Task: estimate the r2SCAN meta-GGA result for AlCo2Tm2 (space group Immm, No. 71).
Answer: shear modulus 37 GPa and Young's modulus 99 GPa

Task: estimate the r2SCAN meta-GGA result for SnCaF4 (space group P4/mmm, No. 123).
Answer: shear modulus 31 GPa and Young's modulus 83 GPa

Q: What does r2SCAN meta-GGA give for Ni2La2Si (space group Immm, No. 71)?
A: The shear modulus is 21 GPa and the Young's modulus is 58 GPa.

Q: What does r2SCAN meta-GGA give for IrTiGe (space group Pnma, No. 62)?
A: The shear modulus is 82 GPa and the Young's modulus is 217 GPa.

Task: estimate the r2SCAN meta-GGA result for Ir5Mg2GeB2 (space group P4/mbm, No. 127).
Answer: shear modulus 114 GPa and Young's modulus 296 GPa

Q: What does r2SCAN meta-GGA give for ordered ZnSe0.8S0.2 (space group R3m, No. 160)?
A: The shear modulus is 31 GPa and the Young's modulus is 81 GPa.

Q: What does r2SCAN meta-GGA give for ZnCoZr (space group Imma, No. 74)?
A: The shear modulus is 65 GPa and the Young's modulus is 167 GPa.

Task: estimate the r2SCAN meta-GGA result for In7Pt3 (space group Im-3m, No. 229).
Answer: shear modulus 49 GPa and Young's modulus 127 GPa

Task: estimate the r2SCAN meta-GGA result for HfCuGe2 (space group P4/nmm).
Answer: shear modulus 78 GPa and Young's modulus 195 GPa

Task: estimate the r2SCAN meta-GGA result for Fe10AlB3 (space group Fm-3m).
Answer: shear modulus 83 GPa and Young's modulus 216 GPa

Task: estimate the r2SCAN+rVV10 result for ordered Ga0.75Al0.25P (space group I-42m, No. 121).
Answer: shear modulus 56 GPa and Young's modulus 139 GPa

Task: estimate the r2SCAN meta-GGA result for Rh6YSi4 (space group P-6m2, No. 187).
Answer: shear modulus 98 GPa and Young's modulus 257 GPa

Q: What does r2SCAN meta-GGA give for CsOCN (space group Ima2, No. 46)?
A: The shear modulus is 8 GPa and the Young's modulus is 21 GPa.

Q: What does r2SCAN meta-GGA give for Ti2Si (space group I4/mcm, No. 140)?
A: The shear modulus is 109 GPa and the Young's modulus is 264 GPa.

Task: estimate the r2SCAN meta-GGA result for AlPt3 (space group P4/mbm, No. 127).
Answer: shear modulus 84 GPa and Young's modulus 225 GPa

Q: What does r2SCAN meta-GGA give for Hf3GeO8 (space group I-42m, No. 121)?
A: The shear modulus is 54 GPa and the Young's modulus is 149 GPa.

Q: What does r2SCAN meta-GGA give for In3TlSe4 (space group I422, No. 97)?
A: The shear modulus is 14 GPa and the Young's modulus is 36 GPa.

Task: estimate the r2SCAN meta-GGA result for VLaN3 (space group P1, No. 1).
Answer: shear modulus 69 GPa and Young's modulus 177 GPa

Q: What does r2SCAN+rVV10 give for Hf2Y2O5Se2 (space group I4/mmm, No. 139)?
A: The shear modulus is 57 GPa and the Young's modulus is 149 GPa.

Task: estimate the r2SCAN meta-GGA result for MgSrGe (space group P4/nmm, No. 129).
Answer: shear modulus 33.6 GPa and Young's modulus 80.3 GPa

Task: estimate the r2SCAN meta-GGA result for Mg2Si2AsP3 (space group C2, No. 5).
Answer: shear modulus 36 GPa and Young's modulus 94 GPa

Q: What does r2SCAN meta-GGA give for Ti3O4 (space group I4/mmm)?
A: The shear modulus is 121 GPa and the Young's modulus is 310 GPa.

Q: What does r2SCAN meta-GGA give for HgCd2 (space group I4/mmm)?
A: The shear modulus is 12 GPa and the Young's modulus is 33 GPa.

Task: estimate the r2SCAN meta-GGA result for orthorhombic SnTi3.
Answer: shear modulus 50 GPa and Young's modulus 131 GPa